First-principles data

At the DFT-PBEsol level, cubic NbN (Fm-3m, no. 225) (tensile loading in the [211] direction, uniaxial stress state) (remark: in r2SCAN the structure is unstable, or nearly so, even before it's strained) shows a true tensile stress (at 27.5% tensile strain) of 39.5 GPa.
At the DFT (r2SCAN) level, cubic BAs (F-43m, no. 216) (pulled along [100] under a steady isostatic pressure of 8 GPa, otherwise free to deform, stress and strain zeroed after pressurization) shows a true tensile stress (at 15% tensile strain) of 41.0 GPa, a true tensile stress (at 17.5% tensile strain) of 46.6 GPa, a true tensile stress (at 20% tensile strain) of 51.6 GPa, a true tensile stress (at 22.5% tensile strain) of 56.0 GPa, a true tensile stress (at 25% tensile strain) of 59.1 GPa and a true tensile stress (at 27.5% tensile strain) of 61.2 GPa.
According to RPBE, cubic VC (Fm-3m, no. 225) (tensile loading in the [111] direction, uniaxial stress state) has a true tensile stress (at 1% tensile strain) of 4.53 GPa, a true tensile stress (at 2.5% tensile strain) of 11.3 GPa, a true tensile stress (at 5% tensile strain) of 21.9 GPa and a true tensile stress (at 7.5% tensile strain) of 31.8 GPa.
At the RPBE level, cubic AlRh (Pm-3m, no. 221) (tensile loading in the [100] direction, uniaxial stress state) (remark: past the first instability in r2SCAN) shows a true tensile stress (at 57.5% tensile strain) of 38.0 GPa, a true tensile stress (at 60% tensile strain) of 37.5 GPa and a true tensile stress (at 62.5% tensile strain) of 36.8 GPa.
According to RPBE, tetragonal Al3Ta (I4/mmm, no. 139) (D0₂₂ type, tensile loading along [100] superimposed on 2 GPa hydrostatic tension held fixed, remaining stresses relaxed, stress and strain referred to the hydrostatically stretched state) (remark: past the first instability in r2SCAN) has a true tensile stress (at 13.8% tensile strain) of 18.3 GPa, a true tensile stress (at 14.4% tensile strain) of 18.2 GPa and a true tensile stress (at 15% tensile strain) of 17.4 GPa.
According to RPBE, ordered F-for-N substitution (1 per 8 N sites) in TiN (Fm-3m, no. 225) (neutral Ti8N7F cell of symmetry Fm-3m, in tension along [100], other stresses relaxed) has a true tensile stress (at 1% tensile strain) of 3.79 GPa, a true tensile stress (at 2.5% tensile strain) of 8.66 GPa, a true tensile stress (at 5% tensile strain) of 14.9 GPa, a true tensile stress (at 7.5% tensile strain) of 19.1 GPa, a true tensile stress (at 10% tensile strain) of 21.1 GPa and a true tensile stress (at 12.5% tensile strain) of 21.3 GPa.
At the DFT (r2SCAN) level, cubic Al2MgO4 (Fd-3m, no. 227) (spinel, [110] tension, all other stress components relaxed) shows a true tensile stress (at 15% tensile strain) of 24.6 GPa.
At the RPBE level, ordered Sn-for-W substitution (1 per 16 W sites) in W (Im-3m, no. 229) (W15Sn (Pm-3m), neutral cell, [100] uniaxial tension with lateral and shear stresses relaxed) shows a true tensile stress (at 1% tensile strain) of 3.15 GPa, a true tensile stress (at 2.5% tensile strain) of 7.46 GPa, a true tensile stress (at 5% tensile strain) of 13.3 GPa, a true tensile stress (at 7.5% tensile strain) of 17.6 GPa, a true tensile stress (at 10% tensile strain) of 19.7 GPa and a true tensile stress (at 12.5% tensile strain) of 20.6 GPa.
At the RPBE level, cubic BeTe (F-43m, no. 216) (tensile loading in the [110] direction, uniaxial stress state) shows a true tensile stress (at 15% tensile strain) of 9.22 GPa, a true tensile stress (at 17.5% tensile strain) of 9.87 GPa, a true tensile stress (at 20% tensile strain) of 10.3 GPa, a true tensile stress (at 22.5% tensile strain) of 10.6 GPa, a true tensile stress (at 25% tensile strain) of 10.7 GPa and a true tensile stress (at 27.5% tensile strain) of 10.7 GPa.
According to DFT (r2SCAN), PtAl2 (Fm-3m) (fluorite-type structure, under a constant hydrostatic pressure of 8 GPa, in tension along [111], other stresses relaxed, stress and strain counted from the hydrostatic state) has a true tensile stress (at 1% tensile strain) of 1.39 GPa, a true tensile stress (at 2.5% tensile strain) of 3.22 GPa, a true tensile stress (at 5% tensile strain) of 6.44 GPa and a true tensile stress (at 7.5% tensile strain) of 9.31 GPa.
According to RPBE, cubic AlAs (F-43m, no. 216) (pulled along [100] under a steady isostatic pressure of 4 GPa, otherwise free to deform, stress and strain zeroed after pressurization) (remark: past the first instability in r2SCAN) has a true tensile stress (at 27.5% tensile strain) of 23.4 GPa, a true tensile stress (at 30% tensile strain) of 23.9 GPa, a true tensile stress (at 32.5% tensile strain) of 23.6 GPa and a true tensile stress (at 35% tensile strain) of 21.2 GPa.
At the DFT (r2SCAN) level, Ni3Si (Pm-3m) (L12 structure, in tension along [110], other stresses relaxed) (remark: past the first instability in r2SCAN) shows a true tensile stress (at 12.5% tensile strain) of 14.5 GPa.